Computed values

delafossite LaCuO2 (space group R-3m), Nb substituting for Cu, 1 in 8
functional: BLYP
remark: doubtful
calculated largest Eg near the Fermi energy: 0.556 eV